alpha-quartz SiO2, (Ga(Si) + H(i)) complex, net spin 1 μB at charge +1 and 0 μB at charge 0 / HISS (remark: such values missed their lab check) / effective phonon energy (charge +1, along the +1/0 configuration coordinate): 38 meV / relaxation energy (charge 0, from the geometry of charge +1): 1.73 eV / Huang Rhys factor (charge 0, from the geometry of charge +1): 31 / effective phonon energy (charge 0, along the +1/0 configuration coordinate): 49 meV / emission width at 0 K (electron capture at charge +1): 0.75 eV